DFT results

slab model of the monoclinic ZrO2 (001) surface (P21/c, free-standing, 6 cation layers), 2×1 cell, bare faces, 1 zinc in place of zirconium and 1 oxygen vacancy per 54 Å² cell, dopants in the first cation layer from the surface / LDA on r2SCAN+rVV10 geometries (remark: not checked against measurements) / E_sol (wurtzite ZnO consumed, monoclinic ZrO2 released) -0.181 eV per Zn / E_vac offset change vs. undoped film (dopant-side face − far face) -0.53 eV